DFT results

a (10-12) grain boundary in Ru with S in hole 1 and S for its roomy atom was studied in PET-MAD (a learned potential), where its segregation energy per defect equals -0.66 eV, its boundary energy equals -0.493 J/m² and its excess volume equals 1.64 Å.

oxygen on Rh(111) at +3% strain was studied in PET-MAD (a learned potential), where its O adsorption energy at 1/4 ML equals -3.18 eV, its O adsorption energy from 1/4 to 1/2 ML equals -2.60 eV, its O adsorption energy from 1/2 to 1 ML equals -1.74 eV and its upright O vibration at 1/4 ML equals 478 cm⁻¹.

a Σ11(113) GB in Cu with interstitial O at site 1 was studied in LDA (Quantum ESPRESSO, on a learned potential's structure), where its segregation energy per defect equals -0.675 eV and its boundary energy equals -0.678 J/m².

oxygen on Ru(0001), after 1 L of O2 at 350 K was studied in the mean of r²SCAN and BEEF-vdW, where its adsorption energy of the last O atoms equals -2.87 eV and its mean O adsorption energy equals -2.85 eV.

As_Si in the film at the a-Ti0.50Si0.50/Si interface (sample 6, site 10, neighbors: 4 Ti, 4 Si) was studied in PET-MAD (a learned potential, unrelaxed), where its segregation energy from the bulk equals 0.113 eV.

Within r²SCAN (VASP, relaxed), B_Ge in the film at the a-Ti0.50Ge0.50/Ge interface (sample 1, site 6, neighbors: 7 Ti, 1 Ge) is found to have a segregation energy from the bulk of -0.0119 eV, a shift of the electron barrier of 0.0134 eV and a volume added by the dopant of -12.2 Å³.

Pb hopping along Si⁰-Si²⁺-O at a rough Si(001)/SiO2 interface (entry 26: Si-Si 2.38 Å, Si-O-Si 142°) was studied in PET-MAD (a learned potential), where its formation energy relative to the atom in crystalline Si equals 1.11 eV and its energy change in the hop equals -0.604 eV.

the Ga jump along O-Sc-O, with Sc replacing Si⁴⁺, at the model C Si(110)/SiO2 interface (around site 7, ∠Si-O-Si = 132° and 155°) was studied in PET-MAD (a learned potential), where its energy change in the hop equals 0.951 eV and its migration barrier equals 0.953 eV.

a Σ27(115) CSL boundary in rhodium with an interstitial Cl atom in void 1 was studied in PET-MAD (a learned potential), where its segregation energy per defect equals -1.37 eV, its boundary energy equals 0.0941 J/m² and its excess volume equals 0.883 Å.

Within LDA (SIESTA, on a learned potential's structure, single-ζ), a Σ5(310) grain boundary in Cu with S in hole 1 is found to have a specific resistance of 0.8987 fΩ m².

Within LDA (CP2K, on a learned potential's structure), the Ru (10-15) GB with S at interstitial site 2 and with S and C at the large- and small-volume substitutional sites respectively is found to have a specific resistance of 1.004 fΩ m².

Within BEEF-vdW (VASP), oxygen adsorbed on Re(0001) strained by +5% is found to have a O adsorption energy at 1/4 ML of -3.70 eV, a O adsorption energy from 1/4 to 1/2 ML of -3.58 eV, a O adsorption energy from 1/2 to 1 ML of -3.14 eV and a change in work function at 1/4 ML of 0.08 eV.